GGA-PBEsol gives the (100) surface of NaLiTe (space group Pnma) (slab thickness = 11.4 Å) a calculated energy gap of 1.7 eV.
r²SCAN gives the (110) surface of YbB6 (space group Pm-3m) (slab thickness = 8.7 Å) (remark: 4f levels left out) a calculated energy gap of 0.0 eV. Experimentally, bulk YbB6 (Pm-3m) has a band gap of 0.3 eV (approximate, between B 2p valence and Yb 5d conduction states).
rev-vdW-DF2 predicts that a freestanding sheet of 1T-TiS2 (space group P-3m1) (3-layer slab) has a vacuum work function of 6.0 eV.
DFT-LDA predicts that the (001) surface of SrTeO4 (space group P2/c) (10.6 Å film) (remark: doubtful: it includes the strain energy of another functional's geometry) has a surface energy of 0.9 J/m2.
r²SCAN gives a neutral Au vacancy defect (Vac_Au) in Pd2AuIn (space group P4/mmm) (32-atom simulation cell) an average outward displacement of the defect's nearest neighbors of -0.048 Å and a largest host-atom relaxation distance of 0.099 Å.
PET-MAD-S 1.6+D3(BJ) (machine-learned potential) gives the (100) surface of YNbIr2Sb2 (space group Pmn21) (slab thickness = 8.9 Å) a surface energy of 1.7 J/m2.
DFT-LDA gives a neutral Y vacancy in YScSb2 (space group P-3m1) (36-atom cell, from the pure elements) (remark: doubtful: it includes the strain energy of another functional's geometry) a defect formation energy of 4.7 eV.
DFT-LDA gives Ga4NP3 (space group Cm) a calculated maximum bandgap in the neighbourhood of the Fermi energy of 0.383 eV and a calculated electronic gap between occupied and empty levels of 0.383 eV.
r²SCAN predicts that a neutral Ta vacancy defect (Vac_Ta) in TaSn2S2Se4 (space group P3m1) (supercell size: 36 atoms, reference: pure elements) (remark: doubtful: it includes the strain energy of another functional's geometry) has a defect formation energy of 2.9 eV.
r2SCAN+SOC predicts that the (001) surface of NpSi (space group Cmcm) (slab thickness = 17.0 Å) has an average DOS within approximately ±0.2 eV of the Fermi level of 1.948 states/eV per atom.
HSE gives the (101) surface of Ta6Mo (space group I4/mmm) (9.6 Å film) a vacuum work function of 3.7 eV.
PET-OMAD-S (machine-learned potential) predicts that Ba4Ca3MgGe4 (space group Pm) has a polycrystalline shear wave velocity of 2.031 km s⁻¹ and an elastic Debye temperature θD of 214.1 K.
GGA-PBEsol predicts that a neutral C vacancy defect (Vac_C) in Sc4CNO2 (space group I4/mmm) (supercell size: 40 atoms, reference: pure elements) has a defect formation energy of 1.3 eV.
r2SCAN+rVV10 predicts that Al substituting for Cd (site 5 of 5) in Cd5Zn2S7 (space group P1) (1 in 10) has an energy of substitution of 0.2 eV.
GGA-PBEsol predicts that a neutral Al vacancy defect (Vac_Al) (site 1 of 7) in GaAl7N7As (space group Pm) (supercell size: 32 atoms, reference: pure elements) has a defect formation energy of 6.8 eV.
r2SCAN+SOC predicts that the (010) surface of CaMg2Rh (space group Pnma) (slab thickness = 3.9 Å) has a vacuum work function of 3.2 eV.